rev-vdW-DF2 predicts that SnBr2 (space group P-3m1) (on the lattice of GeBr2) has a bulk elastic modulus of 35 GPa.